Calculated properties

r2SCAN gives the recoil ejection of SiF from the surface of H-terminated Si(111) (initially one H per surface Si) with 7.8 H atoms per nm² replaced by F (T = 0 K, supercell area 1.15 nm², outward normal recoil of the whole SiF species, with its Si atom 1.61 Å deeper than the topmost atom and 3 Si–Si bonds to the surface) (remark: this method missed its lab check on differences between elements' cohesive energies) a neutral SiF removal energy at frozen geometry of 6.08 eV.